At the rev-vdW-DF2 level, Mg2Sc3Pd4 (P-3m1) shows a near-Fermi-level density of states (DOS, window half-width ≈ 0.2 eV) of 0.748 states/eV per atom.
According to MGGAC, the (101) surface of TiTa4Nb5 (P4/mmm) (9.6 Å film) (remark: doubtful) has a near-Fermi-level density of states (DOS, window half-width ≈ 0.2 eV) of 1.113 states/eV per atom.
At the PBEsol+SOC level, the (110) surface of rock-salt TmAs (Fm-3m) (6.1 Å film) (remark: doubtful) shows a near-Fermi-level density of states (DOS, window half-width ≈ 0.2 eV) of 4.678 states/eV per atom.
At the MGGAC level, YSc2Ir3 (P4/mmm) (remark: doubtful) shows a near-Fermi-level density of states (DOS, window half-width ≈ 0.2 eV) of 0.273 states/eV per atom.
According to DFT-PBEsol, a (101) slab of Pt2Ag3 (I4/mmm) (d_slab = 8.3 Å) has a near-Fermi-level density of states (DOS, window half-width ≈ 0.2 eV) of 0.570 states/eV per atom.
According to r²SCAN+SOC, YRuSn3 (I4mm) has a near-Fermi-level density of states (DOS, window half-width ≈ 0.2 eV) of 0.379 states/eV per atom.
At the DFT (r2SCAN) level, a (101) slab of ZrTi4 (I4/m) (d_slab = 10.5 Å) shows a near-Fermi-level density of states (DOS, window half-width ≈ 0.2 eV) of 1.412 states/eV per atom.
At the DFT (r2SCAN) level, a (010) slab of W3Mo2Ni (Amm2) (d_slab = 4.8 Å) shows a near-Fermi-level density of states (DOS, window half-width ≈ 0.2 eV) of 1.146 states/eV per atom.
At the hybrid DFT (HSE06) level, a (11-20) slab of Pd3AuSn6 (R-3m) (d_slab = 6.6 Å) (remark: doubtful) shows a near-Fermi-level density of states (DOS, window half-width ≈ 0.2 eV) of 0.387 states/eV per atom.
At the DFT (r2SCAN) level, a (100)-oriented film of Ba3Sr2Pt (~9 Å thick, indexed on the ordered crystal's axes) shows a near-Fermi-level density of states (DOS, window half-width ≈ 0.2 eV) of 0.925 states/eV per atom.
According to WC, a (010) slab of RhCo4Pt3 (C2/m) (d_slab = 4.0 Å) has a near-Fermi-level density of states (DOS, window half-width ≈ 0.2 eV) of 1.546 states/eV per atom, a spin polarisation near the Fermi level of -54.22 % and a largest atomic spin magnetic moment of 2.107 Bohr magnetons.
At the DFT (r2SCAN) level, a (11-20) slab of Nb2WMoC4 (P3m1) (d_slab = 7.4 Å) shows a near-Fermi-level density of states (DOS, window half-width ≈ 0.2 eV) of 0.523 states/eV per atom.